* tetragonal Sc2Sr2BaO6 [#139], (101) surface, 8.0 Å slab: HSE06 ionization potential 5.29 eV
* Fe2PVO7, (010)-oriented slab, approximately 8 Å in thickness, {11-20}-oriented in the parent hexagonal frame, sulfur in place of the outermost oxygen: r²SCAN ionization potential 5.53 eV
* orthorhombic IrAsTe [#29], (010) surface, 18.5 Å slab: PBEsol ionization potential 4.98 eV
* tetragonal CaSiN2 [#122], (110) surface, 9.2 Å slab: r²SCAN+D3(BJ)-ATM ionization potential 4.60 eV
* Tl2HSBr, (100) film, about 12 Å thick (on the ordered crystal's own axes): mTASK ionization potential 4.92 eV
* LuScO3 [P63/mmc], (11-20) surface, 3.5 Å film: PBEsol ionization potential 5.64 eV
* La2O3 [R-3c], (0001) surface, 10.3 Å film: HISS+SOC ionization potential 3.93 eV
* RbSbS2 [P-1], (001) surface, 11.5 Å film: r²SCAN ionization potential 4.79 eV
* rhombohedral Al2In3PSb4 [#160], (11-20) surface, 8.8 Å slab: HSE12s ionization potential 5.24 eV
* Sr2NF, (001)-oriented slab, about 13 Å thick, with hydrogen in place of the outermost fluorine: SG4 ionization potential 2.45 eV
* CsSnF2Br [Cm], (010) surface, 3.6 Å film: HSE06 ionization potential 6.08 eV
* monoclinic BiAs3S6 [#11], two-dimensional crystal, 1-layer: r²SCAN+D3(BJ) ionization potential 5.45 eV